First-principles data

When Ti2Co4GaAl (P4/mmm) (P4/mmm atomic arrangement with 33% mixed pairs) is calculated with GGA-PBEsol, the density of states within about 0.4 eV of the Fermi level is 0.736 states/eV per atom and the energy relative to the P4/mmm order with 100% unlike pairs is 89.93 meV/atom.